Q: What does r2SCAN on r2SCAN+rVV10 geometries give for a surface Ru atom (bonded to O and 9 Ru, and to O of the adsorbate; 1.1 Å below the adsorbate-free surface's top heavy atom; one of 2 alike) beside intact adsorbed O3 on (2×2)-O/Ru(0001) (0.25 ML, hcp hollow) (adsorbed at a surface density of 0.99 × 10¹⁴ per cm²) (remark: at best metastable, as a reacted form is lower)?
A: The ground-state q<sub>Bader</sub>(Ru) is 0.42 e and the Bader charge of Ru with the core hole (hole charge included) is 0.09 e.

Task: estimate the r2SCAN on r2SCAN+rVV10 geometries result for a surface Ru atom (bonded to H, 6 Al and 4 Ru, and to S of the adsorbate; 0.2 Å above the adsorbate-free surface's top heavy atom) beside reacted EtSH (split into C2H5S (on Ru) and H (on Ru)) on clean (110)-oriented RuAl surface (adsorbed at a surface density of 1.00 × 10¹⁴ per cm²) (remark: other products may be lower).
Answer: ground-state q<sub>Bader</sub>(Ru) -1.27 e and Bader charge of Ru with the core hole (hole charge included) -1.21 e